Calculated properties

| crystal | symmetry | case | theory | result | experiment |
|---|---|---|---|---|---|
| Ba2CrRuO6 | R-3m | - | DFT-r2SCAN | maximum magnetic moment on an individual atom 2.17 μB; magnetization 0.00 T; E(lowest non-FM order) − E(FM) -340 meV per magnetic atom | - |
| rubidium auride (RbAu) | Pm-3m | - | DFT-PBE | computed smallest direct band-gap energy Eg,dir 1.85 eV | - |
| Hf5Zr4C | P-3m1 | no spin | DFT-r2SCAN | ΔHf -0.17 eV/atom | - |
| stannite copper cadmium tin sulfide | I-42m | - | DFT-HSE06 | computed band gap 1.09 eV | band gap 1.39 eV (tetragonal) |
| Ba2PdO2Cl2 | I4/mmm | - | DFT-r2SCAN | volume 20.7 A^3/atom | - |
| ordered Na0.5Li0.5F | Fd-3m | - | r2SCAN, Reuss's bound at 300 K | r2SCAN Reuss-averaged bulk modulus at 300 K 53.1 GPa | - |
| TlSbAs2O6 | P-3m1 | - | r2SCAN+rVV10 | magnetization M 0.00 μB per atom | - |
| ordered Hf0.5Zr0.5Br2 | Pm | - | r2SCAN+rVV10 | magnetization M 0.00 μB per atom | - |